{"compound": "silicon", "system": "substitutional Au adjacent to substitutional In, charge +1, spin 1/2, about Cs symmetry, nucleus: Au with 3 Si at 2.40 to 2.43 Å and 1 In at 2.73 Å, part of the defect, 2.4 Å from the atom with the most spin", "method": "r2SCAN on HSE06 geometries", "remark": "transition-metal guests' couplings missed their lab check", "¹⁹⁷Au isotropic hyperfine coupling constant [MHz]": -38.4, "gold-197 anisotropic hf parameter b (A∥ = a + 2b) [MHz]": 14.0}